DFT results

At the HSE06 level, MgTi3Ru4 [#166] (biaxially strained by +2% in the (0001) plane, cell otherwise fixed) shows a theoretical band gap of 0.00 eV. At the r²SCAN level, cubic GeTe [#225] (external pressure of 4 GPa) shows a cell length a of 5.842 Å, a crystallographic density D_x of 6.671 g cm⁻³, an average distance from each atom to its closest neighbor of 2.921 Å, a shortest Ge nearest-neighbour distance of 2.921 Å, a distance from Ge to its farthest first-shell neighbor of 2.921 Å and a dilatation ΔV/V of -6.620 %. As measured, GeTe (rocksalt, Fm-3m) at ambient pressure has a = 6.01 Å. As measured, GeTe (β, cubic, Fm-3m) at ambient pressure has a density of 6.19 g/cm³.